hydroxyl-covered monoclinic HfO₂(001) with a bridging OH density of 7.6 × 10¹⁴ cm⁻², C atom (in C5H5Mg; bonded to H, 2 C and Mg; one of 5 alike) of the adsorbed product of the step O-H* + MgCp2 → O-Mg(C5H5)* + CpH, surface coverage 0.95 nm⁻² by HSE06 ΔSCF on r2SCAN+rVV10 geometries (remark: its lab check passed, but had no case like this; the product may have lower forms) -> C 1s core-level binding energy (CLBE, from the surface's pre-adsorption vacuum level, aligned to one measured peak) 288.89 eV
outward hopping of F atoms at the CoSi(100) surface with Co/Si termination, least tightly bound of 4 adsorbed F per cell (5.1 per nm²), returning to its most stable surface site from its most stable site up to 2.15 Å below, with the others kept on the surface by RPBE on rescaled rev-vdW-DF2 geometries (remark: not checked against measurements; the saddle leads to a state with another adatom moved) -> energy barrier for the entire pathway, neglecting zero-point vibrational energy 0.05 eV
Sb/Al(100), single adatom at a close-packed step by r2SCAN+rVV10 (remark: not checked against measurements) -> atomic adsorption energy at the ascending step edge, relative to the free atom (negative if bound) -3.615 eV
α-cristobalite SiO₂(101) surface with 2.4 OSi(CH3)3 and 2.4 OH groups per nm², Si atom (in a molecule with no bond to the surface; bonded to 3 O and C) of intact adsorbed (3-aminopropyl)triethoxysilane, surface coverage 0.61 nm⁻² by r2SCAN ΔSCF on r2SCAN+rVV10 geometries (remark: not checked against measurements; one of several forms of this termination) -> core-level Si 2p3/2 binding-energy shift (relative to Si bonded to 3 O and C in gaseous APTES) -0.34 eV, initial-state part of the Si 2p3/2 shift (relative to Si bonded to 3 O and C in gaseous APTES) 0.29 eV, final-state (screening) part of the Si 2p3/2 shift (relative to Si bonded to 3 O and C in gaseous APTES) -0.63 eV
chlorine incorporated in place of oxygen in an amorphous In-Zn-O network (In-to-Zn ratio of 1 to 1), site: O, original bonds: O–In 2.08 Å, O–In 2.12 Å, O–In 2.15 Å by HSE06 hybrid DFT (remark: a learned potential made the glass; not checked against measurements; one site in one model; one of its charges may have a lower form; may include the glass's own relaxation; includes a lasting rearrangement of the glass) -> (+1/-1) CTL below the CBM -0.71 eV
LiF surface with (100) orientation, ligand transfer F* + SiF3Cl → Cl* + SiF4, which hands Cl to a top Li atom (originally bonded to 5 F), A = 1.18 nm² per surface cell by RPBE//r2SCAN+rVV10 (remark: r2SCAN+rVV10 missed its lab check on barriers; a lower path may exist) -> activation energy from the adsorbed state 0.86 eV, relative energy of the transition state, with the separated reactants as zero 1.33 eV, reverse barrier height referenced to the adsorbed products 1.08 eV, highest overall barrier between any state and a later state, with the desorption step counted 1.33 eV
bare Rh(111), C atom (in C5H4; bonded to H and 2 C, and to Rh of the surface; one of 4 alike) of the adsorbed product of the step C5H5* → C5H4* + H* (earlier: Cp is adsorbed alone), coverage 1.01 per nm² by r2SCAN ΔSCF on r2SCAN+rVV10 geometries (remark: not checked against measurements; the product may have lower forms) -> core-level C 1s binding-energy shift (relative to C bonded to H and 2 C in gaseous CpH, C-C 1.35 to 1.46 Å, after adding the adsorbate-free surface's work function) -1.45 eV, initial-state part of the C 1s shift (relative to C bonded to H and 2 C in gaseous CpH, C-C 1.35 to 1.46 Å, after adding the adsorbate-free surface's work function) 1.75 eV, final-state (screening) part of the C 1s shift (relative to C bonded to H and 2 C in gaseous CpH, C-C 1.35 to 1.46 Å, after adding the adsorbate-free surface's work function) -3.20 eV
C [Fd3̄m, No. 227], point defect Pt_C, spin-polarized, total moment 0 μB at charge state +2 and 1 μB at charge state +1 by r2SCAN + one-dimensional multiphonon theory with HSE06 coupling (remark: the carrier changes its orbital on the way; other routes probably dominate; such values missed their lab check badly, and real capture can be far faster) -> direct NMP hole capture cross section, 300 K, charge state +1 2.9e-22 cm²
aqueous conversion of [Pb(C3H2O4)2(H2O)]²⁻ (distorted seesaw, singlet, ligand bound by 3 carboxyl O) to [Pb(C3H2O4)2]²⁻ (seesaw, singlet, ligand bound by 4 carboxyl O), balanced by liquid water; ligand, in any protonation state: malonate by PBE0-D3(BJ)/SMD//B3LYP-D4 with no outer waters (remark: not checked against measurements) -> standard Gibbs energy change (ΔG°, 25 °C) -11.9 kJ/mol
4H-SiC, (Mg_Si–S_C) defect complex, 4H polytype, charge +1, spin 1/2, on the quasi-cubic site of C and the quasi-cubic site of Si, about C1 symmetry, nucleus: S with 3 Si at 2.16 to 2.17 Å and 1 Mg at 2.36 Å, part of the defect, 3.29 Å from the atom with the most spin by r2SCAN on HSE06 geometries -> ³³S quadrupolar coupling constant C_Q 12.3 MHz, atomic spin population (Voronoi partitioning) 0.005 electrons
amorphous SiOCN with 11% H (modelled as Si40O40N18C10H14), reaction Si-N + H2S → Si-SH + H-N of one molecule with one Si-N bond, at one 1.75 Å bond picked for a low product, with the attacked Si bonded to 2 O and 2 N, and the leaving N to 3 Si at angles of 125° and 126° to the bond by PBE0-D3(BJ) on r2SCAN+rVV10 geometries (remark: the same calculation in r2SCAN+rVV10 missed its lab check on reaction energies; the glass is a bond-switching model) -> Δ_rE relative to the infinitely separated molecule and glass, negative if exoergic -0.81 eV
α-Al₂O₃, point defect Ptᵢ, charge -1, spin 1/2, about C1 symmetry, nucleus: O with 3 Al at 1.81 to 1.99 Å and 1 Pt at 2.15 Å, 2.15 Å from the atom with the most spin by r2SCAN on HSE06 geometries (remark: this charge is never the stable one) -> ¹⁷O C_Q 2.74 MHz, atomic spin population (Voronoi partitioning) 0.150 electrons